1. Zr3Si5C8 [P-4], Sb substituting for Si (site 4 of 4), 1 in 10: DFT (LDA) substitution energy 2.28 eV